YLuSc2O6 (space group R3, #146) / DD-PBE0 / calculated largest spacing between adjacent energy levels near the Fermi level 6.944 eV / calculated electronic gap between occupied and empty levels 6.944 eV
La2Ni2Ga (space group C2/c, #15), In_{Ga}, 1 in 6 / HISS / density of states within about 0.4 eV of the Fermi energy 0.501 states/eV per atom
WCr2 (space group Fd-3m, #227) / AM05 / density of states within about 0.4 eV of the Fermi energy 1.308 states/eV per atom
CsGaSe2 (space group C2/c, #15), (100) slab, 10.5 Å film / DFT (LDA) (remark: doubtful: it includes the strain energy of another functional's geometry) / surface formation energy 0.24 J/m²
Ba2ZnWO6 (space group Fm-3m) / HSE06@PBE / calculated largest spacing between adjacent energy levels near the Fermi level 4.847 eV / calculated electronic gap between occupied and empty levels 4.847 eV
La4YCu5 (space group P4/mmm, #123), K_{La} (14-fold site), 25% K / r2SCAN+rVV10 / density of states within about 0.4 eV of the Fermi energy 0.828 states/eV per atom
Pd3Bi (space group Pmma, #51), Vac_{Pd} (q = 0) (site 2 of 4), 32-atom cell / hybrid DFT (HSE06) / density of states within about 0.4 eV of the Fermi energy 0.361 states/eV per atom
K3NbSe2Te2 (space group Fmm2) / PET-OMat-S (machine-learned potential) / lowest optical-branch frequency at the BZ center (negative for an imaginary mode) 41.22 cm^-1
ordered Sr0.8Ca0.2O (space group I4/m, #87), (001) slab, 10.1 Å film / r2SCAN+D3(BJ) / surface formation energy 0.80 J/m²
Ta3Al2C (space group P4132, #213), Pb_{Al}, 1 in 8 / AM05 (remark: doubtful: it includes the strain energy of another functional's geometry) / ΔE_sub 2.43 eV
Fe2Co3 (space group I4/mmm) / DFT (PBEsol) / lattice parameter a 2.796 Å / lattice parameter c 13.94 Å
Ba2CdAsBi (space group Cmc21, #36) / DFT (PBEsol) / bulk modulus B 35 GPa
Sn2AsTe (space group R-3m, #166), (11-20) slab, 8.4 Å film / WC (remark: doubtful: it includes the strain energy of another functional's geometry) / surface formation energy 0.39 J/m²
Ir (space group C2/m, #12), N_{i} (q = 0), 27-atom cell, from the pure elements / DFT (PBEsol) / E_f 3.11 eV
Ta2MoZnGa (space group Pmc21, #26) / PET-OMAD-S (machine-learned potential) / VRH shear modulus G 97.07 GPa / isotropic Young's modulus in the Voigt–Reuss–Hill (VRH) scheme 250.3 GPa / ω_max(Γ) of the simulation cell 319.0 cm^-1 / Hill-averaged Poisson ratio 0.289 / vL (polycrystal) 5.077 km/s / polycrystalline shear wave velocity 2.764 km/s
Ca2SnSe4 (space group Cmmm, #65), Vac_{Se} (q = 0) (4-fold site), 28-atom cell, from the pure elements / PET-MAD-S 1.6 (machine-learned potential) / E_f 1.83 eV
Ti2AlC MAX phase (space group P63/mmc, #194), Mo_{Ti}, 1 in 16 / MS-B86bl (remark: doubtful: it includes the strain energy of another functional's geometry) / ΔE_sub 0.71 eV
TaRuCoAl (space group F-43m), Si substituting for Al, 1 in 8 / DFT (r2SCAN) / density of states within about 0.4 eV of the Fermi energy 0.349 states/eV per atom / spin polarization around the Fermi energy 97.26 % / net spin magnetization integrated over the cell 9 Bohr magnetons / largest atomic spin magnetic moment 1.233 Bohr magnetons
Y3Cu2Ga7 (space group C2/m, #12), Si_{Ga} (7-fold site), 1 in 21 / DFT (r2SCAN) / lattice parameter a 9.371 Å / lattice parameter b 5.409 Å / lattice parameter c 8.913 Å / average nearest-neighbor distance at the 7-coordinate dopant site 2.641 Å / relative variation of the volume per atom -0.456 %
monoclinic ZrO2 (space group P21/c), (001) surface, 7.8 Å film / DFT (r2SCAN) / conduction band minimum below the vacuum level 3.11 eV [experiment: ZrO2 (phase not stated): electron affinity = 2.4 eV]
Pb6Se5Te (space group C2/m), (010) surface, 19.6 Å film / hybrid DFT (HSE06) (remark: doubtful: it includes the strain energy of another functional's geometry) / surface formation energy 0.36 J/m²
InGa6As7 (space group Cm), neutral Ga vacancy (site 5 of 6), 42-atom cell, from the pure elements / hybrid DFT (HSE06) (remark: doubtful: it includes the strain energy of another functional's geometry) / E_f 4.28 eV
Sr2Pd3 (space group C2/c, #15) / DFT (r2SCAN) / density of states within about 0.4 eV of the Fermi energy 0.282 states/eV per atom
FeCoSi (space group P-62m, #189), Vac_{Fe} (q = 0), 27-atom cell / MS-PBEl / density of states within about 0.4 eV of the Fermi energy 0.584 states/eV per atom / spin polarization around the Fermi energy -49.29 % / net spin magnetization integrated over the cell 24.68 Bohr magnetons / largest atomic spin magnetic moment 2.653 Bohr magnetons
CoFe2Se4 (space group C2/m, #12) / DFT (PBEsol) / density of states within about 0.2 eV of the Fermi energy 0.841 states/eV per atom / spin polarization around the Fermi energy -19.93 % / largest atomic spin magnetic moment 1.111 Bohr magnetons
VMo2TaS8 (space group Pmm2), W substituting for Mo (site 2 of 2), 1 in 4 / OFR2 / density of states within about 0.4 eV of the Fermi energy 0.499 states/eV per atom
K2Mn3S4 (space group P2/c, #13), Vac_{Mn} (q = 0) (site 2 of 2), 36-atom cell, from the pure elements / DFT (r2SCAN) (remark: not the ground state) / E_f 2.24 eV
ordered Sc0.4In0.2Ga0.4N (space group C2/m, #12) / PET-OMat-S (machine-learned potential) / bulk modulus B 188 GPa
Ag (space group Fm-3m), Ge substituting for Ag, 1 in 27 / DFT (PBEsol) (remark: doubtful) / density of states within about 0.4 eV of the Fermi energy 0.278 states/eV per atom
Ba3P2O2Se6 (space group P-3m1, #164) / revTPSS (remark: doubtful: it includes the strain energy of another functional's geometry) / E_form -1.57 eV per atom
VIr8, (110) film, about 11 Å thick ({100} on the underlying cubic axes), with Co for the outermost Ir / DFT (r2SCAN) (remark: doubtful) / density of states within about 0.2 eV of the Fermi energy 0.774 states/eV per atom / spin polarization around the Fermi energy -6.42 % / largest atomic spin magnetic moment 2.105 Bohr magnetons
HfZrTiS3Se3 (space group Cm, #8) / BEEF-vdW / calculated band gap Eg 0.29 eV